Computed values

According to r²SCAN, Ti10Ge5N18 (space group #8) has a modulus of rigidity (G) of 105 GPa and a Young's modulus (Y) of 263 GPa.

According to derived from HSE06, and from the study of self-trapping (r2SCAN+rVV10, with the carrier's self-interaction removed), with any spin-orbit correction, CsKIn2F6 (space group Cm) has a theoretical separation of the self-trapped hole level from the CBM (any SOC correction included in the gap) of 1.35 eV.

At the the study of a magnetic slab (r2SCAN) level, CuMnS2 (space group #33) shows a bulk-to-surface increase in magnetic moment Δμ of the most strongly magnetic species of -0.15 μB.

According to r²SCAN, the Cu2RhSiTe4 (001) surface (space group #121) (remark: on (001), nearest to Rh) has an activation barrier Ea for dissociative adsorption of H2(g) calculated with the r2SCAN functional of 0.54 eV.

At the r²SCAN level, the Ru3Ge (11-20) surface (space group #194) (remark: perhaps lowered by a distortion) shows a surface energy σ of 1.78 J m-2.

According to RPBE, the (001) surface of stannite Cu2HgSnSe4 (space group I-42m) has an E_ads(H) from RPBE of 0.77 eV, an adsorption energy of CO calculated with the RPBE functional of -0.36 eV and an energy of adsorption of H minus that of CO using the Hammer–Hansen–Nørskov revised PBE (RPBE) functional of 1.14 eV.

At the r²SCAN level, the Hf3Ge (110) surface (space group #82) shows a surface energy σ of 1.84 J m-2.

According to r²SCAN, Ba7Sr16CdFe16N32 (space group #1) has a V/N of 18.8 Å³ per atom.